DFT results

| Crystal | Space group | Case | Theory | Remark | Principal ²⁵Mg hyperfine value (smallest in size) [MHz] | Principal ²⁵Mg hyperfine value (middle in size) [MHz] | Principal ²⁵Mg hyperfine value (largest in size) [MHz] |
|---|---|---|---|---|---|---|---|
| MgO | Fm-3m | Na on Mg's site next to a vacancy of O, charge 0, spin 1/2, about C4v symmetry, nucleus: Mg with 5 O at 2.02 to 2.10 Å, 3.13 Å from the atom with the most spin, mean of 4 alike | DFT-HSE06 | the isotropic part lacks core polarization | -10.7 | -10.7 | -15.0 |